Formula & Space group & System & Theory & Bulk resistivity × MFP, c direction [10⁻¹⁶ Ω m²] & ΔE vs. the undeformed cell [meV per atom] & avg. in-plane stress (+ = tension) [GPa] \\
\hline
B2 PdCu & Pm-3m & +2.4% biaxial strain in the (001) plane & DFT-PBEsol & 8.098 & 4.806 & 2.303 \\